Simulation summary

1. dangling bond of a carbon antisite (top-layer silicon site, bonded to three carbon atoms) near the polar-face 4H-SiC–SiO$_2$ interface of model 4, 0.9 Å into the 4H-SiC from interface 1, the Si face, (0001), of 4H-SiC against SiO2, total charge 0, reaction: C-H + H2O → C-OH + H2: r²SCAN (remark: one path at one site in one model; the products have a lower arrangement; only H's modes are counted; not checked against measurements) ZPE(TS) − ZPE(initial state), H isotope -0.185 eV, ΔZPE of the forward barrier for D -0.131 eV, ΔZPE of the reverse barrier with hydrogen -0.032 eV, zero-point vibrational energy correction to the reverse activation barrier, deuterium isotope -0.023 eV, ZPE correction to the reaction energy (H) -0.153 eV, ΔZPE of reaction for D -0.108 eV
2. near-interfacial V_O in model 2 of an amorphous SiO$_2$/InGaZnO$_4$ bilayer, both layers amorphous, 0.5 Å into the amorphous InGaZnO4 from interface 2, total charge 0, reaction: among the atoms of the O vacancy + H2, a step that breaks In-Si, Zn-O and H-H and forms In-O, In-O, In-O, In-H, Zn-O, Zn-O and Si-H: r²SCAN (remark: one path at one site in one model; a more direct path may be much lower; only H's modes are counted; not checked against measurements) ZPE(TS) − ZPE(initial state), H isotope -0.045 eV, ΔZPE of the forward barrier for D -0.032 eV, ΔZPE of the reverse barrier with hydrogen -0.064 eV, zero-point vibrational energy correction to the reverse activation barrier, deuterium isotope -0.045 eV, ZPE correction to the reaction energy (H) 0.019 eV, ΔZPE of reaction for D 0.013 eV
3. oxygen vacancy near the interface of silicon (001) with SiO$_2$, 0.0 Å into the Si from interface 1, total charge 0, reaction: Si-Si + HF → Si-F + H-Si: r²SCAN (remark: one path at one site in one model; an end point may not be fully relaxed; more than one step, with one saddle converged; the path dips below its start; the path dips below its end; the reactants have a lower arrangement; only H's modes are counted; not checked against measurements) ZPE(TS) − ZPE(initial state), H isotope -0.136 eV, ΔZPE of the forward barrier for D -0.096 eV, ΔZPE of the reverse barrier with hydrogen -0.103 eV, zero-point vibrational energy correction to the reverse activation barrier, deuterium isotope -0.073 eV, ZPE correction to the reaction energy (H) -0.033 eV, ΔZPE of reaction for D -0.023 eV
4. an As dangling bond (backed by one Al, one Ga and one In) near the interface of Al2O3 on As-terminated In0.5Ga0.5As(001), 1.0 Å into the In0.5Ga0.5As from interface 2, the lower As-terminated (001) face of In0.5Ga0.5As against Al2O3, total charge +1, reaction: As-H + H on an anion → bare As + H2: r²SCAN (remark: one path at one site in one model; the bonds that change differ from those named; an end point may not be fully relaxed; more than one step, with one saddle converged; the path dips below its start; only H's modes are counted, with one too many at the saddle; not checked against measurements) ZPE(TS) − ZPE(initial state), H isotope -0.126 eV, ΔZPE of the forward barrier for D -0.089 eV, ΔZPE of the reverse barrier with hydrogen 0.000 eV, zero-point vibrational energy correction to the reverse activation barrier, deuterium isotope 0.000 eV, ZPE correction to the reaction energy (H) -0.126 eV, ΔZPE of reaction for D -0.089 eV